* amorphous GaZnO_x (Ga/Zn = 1/5), Zn atom (neighbours O at 1.89, 1.94 and 1.98 Å; nearest metal Zn at 2.65 Å; 1.91 Å from the defect) at an O vacancy holding one H (charge 0; as H on metal; the missing O was bonded to 4 Zn; nearest metals Zn at 1.9 Å, Zn at 2.0 Å, Zn at 2.1 Å, Zn at 2.4 Å and Zn at 3.6 Å): r²SCAN (remark: not checked against measurements; a learned potential made the glass; the isotropic part lacks core polarization; this form is never the stable one in HSE06) isotropic value of the ⁶⁷Zn hyperfine A tensor 168 MHz, smallest-magnitude principal value of the ⁶⁷Zn hyperfine tensor 157 MHz, principal value of A(⁶⁷Zn) with the second-largest magnitude 160 MHz, principal value of A(⁶⁷Zn) with the largest magnitude 188 MHz